Calculated properties

| Crystal | Space group | Case | Theory | Remark | Result |
|---|---|---|---|---|---|
| InBiO4 | P2/c | Ga-on-In substitution, 1/4 substitution | rev-vdW-DF2 | doubtful: it includes the strain energy of another functional's geometry | substitution energy E_sub -0.29 eV |
| Sc3AuO6(100) | P-1 | 9.6 Å thick | r2SCAN+D3(BJ) | - | electron affinity (EA) 3.51 eV |
| BaIr4Ge6(001) | I-42m | 9.0 Å thick | r2SCAN meta-GGA | - | surface energy 1.01 J m⁻² |
| LaIrRhSnP | P4/nmm | (100) surface, 6.2 Å film | r2SCAN meta-GGA | - | theoretical band gap 0.00 eV |
| Hf2ZrC2N | P3m1 | Mo-on-Hf substitution (next to 3 C and 3 N), 1/8 substitution | BEEF-vdW | - | substitution energy E_sub 2.87 eV |
| ordered W0.5Mo0.5(100) | P4/nmm | 11.1 Å thick | r2SCAN meta-GGA | - | WF 4.65 eV |
| Pt6AuCu5(010) | Immm | 10.9 Å thick | r2SCAN meta-GGA | - | theoretical band gap 0.00 eV |
| MgZnFe2Pd12 | I4/mmm | - | PBEsol+DMFT | - | long-time d-shell moment in the paramagnet (maximum over sites) 2.897 μ_B; maximum short-time (τ = 0) d-shell moment 3.020 μ_B |
| VGa2Al8 | P-1 | - | GGA-PBEsol | - | electronic DOS in a window of about ±0.4 eV centered on the Fermi energy 0.435 states/eV per atom; isotropic shear modulus μ (Hill approximation) 43.81 GPa; polycrystalline Young's modulus (Hill) 113.0 GPa; Hill-averaged Poisson ratio 0.290; isotropic aggregate VP 6.163 km/s; S-wave velocity of the polycrystalline material 3.354 km/s |
| Ca2ScPd3As4 | P-4m2 | - | HSE06 hybrid DFT | - | electronic DOS in a window of about ±0.4 eV centered on the Fermi energy 0.321 states/eV per atom |
| Rh3Zn2Sb(11-20) | P-3m1 | 4.3 Å thick | r2SCAN meta-GGA | - | surface energy 1.41 J m⁻² |
| MnTa2S6 | C2/m | two-dimensional crystal, layer count 1 | PBEsol+DMFT | - | long-time d-shell moment in the paramagnet (maximum over sites) 1.448 μ_B; maximum short-time (τ = 0) d-shell moment 2.153 μ_B; quasiparticle mass enhancement 1/Z 2.702 |
| CdZnGeO4 | Cm | N-on-O substitution (site 4 of 8), with 4.17% nitrogen | r2SCAN+rVV10 | - | theoretical largest energy gap near the Fermi level 0.752 eV; theoretical gap between the highest occupied and lowest unoccupied levels 0.752 eV |
| TaNb2W2Mo | Amm2 | - | HSE06 hybrid DFT | - | electronic DOS in a window of about ±0.4 eV centered on the Fermi energy 0.605 states/eV per atom |
| GdPdAl | - | (10-10) film, about 12 Å thick, with Sc for the outermost Gd | HSE06 hybrid DFT | - | net magnetization 1.63 μB/atom |
| LaPd6Te2 | I4mm | - | PET-MAD-S 1.6 (machine-learned potential) | without LO-TO splitting | ω_max(Γ) 194 cm-1 |
| Hf2V3Fe | R-3m | - | GGA-PBEsol | - | electronic DOS in a window of about ±0.4 eV centered on the Fermi energy 1.046 states/eV per atom |
| MgScHfFe(110) | P4mm | 10.8 Å thick | GGA-PBEsol | - | surface energy 1.42 J m⁻² |
| Al10Ge2O19 | Cmc2_1 | - | DFT-LDA | - | theoretical largest energy gap near the Fermi level 2.374 eV; theoretical gap between the highest occupied and lowest unoccupied levels 2.374 eV |
| La4IrPdTe2 | P2/m | neutral Ir monovacancy, 32-atom simulation cell, with respect to the elemental phases | PET-MAD-S 1.6 (machine-learned potential) | - | E_form 2.15 eV |
| Ru2Si(010) | Pnma | 8.0 Å thick | r2SCAN meta-GGA | - | surface energy 2.37 J m⁻² |
| wurtzite cadmium(II) telluride | P6_3mc | Sn-on-Te substitution, 1/18 substitution | r2SCAN meta-GGA | - | theoretical gap between the highest occupied and lowest unoccupied levels 0.178 eV |
| HfPTe | C2/m | neutral Te monovacancy, 30-atom simulation cell, with respect to the elemental phases | r2SCAN+SOC | doubtful: it includes the strain energy of another functional's geometry | E_form 2.51 eV |
| CsSnF2Br | Cm | neutral F monovacancy, supercell size: 35 atoms | B3PW91 | - | theoretical gap between the highest occupied and lowest unoccupied levels 2.116 eV; total magnetic moment per cell 1 μ_B; largest single-site spin moment (m_max) 0.347 μ_B |
| Ni4Au2Sn7 | - | (001)-cut slab, with a thickness of about 8 Å, orientation given in the ordered crystal's own axes | OFR2 | - | WF 4.66 eV |
| Au3InBi2 | C2/m | Zn-on-In substitution, 1/6 substitution | GGA-PBEsol | - | a 7.610 angstrom; cell length b 13.61 angstrom; lattice parameter c 5.515 angstrom; average bond length at the dopant site (6 nearest neighbors) 2.698 angstrom; volumetric strain based on volume per atom -0.974 % |
| MoP2 | Cmc21 | Li substituting for Mo, 1 in 12 | r2SCAN+rVV10 | - | electronic DOS in a window of about ±0.4 eV centered on the Fermi energy 0.194 states/eV per atom |
| InSeO3F | P2_1/m | As-on-O substitution (2-fold site), 1/12 substitution | r2SCAN+D3(BJ)-ATM | - | substitution energy E_sub 4.73 eV |
| MgScNiCu | F-43m | - | HSE06 hybrid DFT | - | theoretical band gap 0.00 eV |
| YZr4N4 | I4/m | O-on-N substitution, 1/16 substitution | HSE06 hybrid DFT | - | electronic DOS in a window of about ±0.4 eV centered on the Fermi energy 0.288 states/eV per atom |
| Hf3O | P6322 | - | MACE-MPA-0 (machine-learned potential) | - | volume per atom 17.2 Å³/atom |
| RbBeCl3(010) | Cmc2_1 | 13.7 Å thick | HSE12s | - | theoretical minimum direct energy gap 6.505 eV |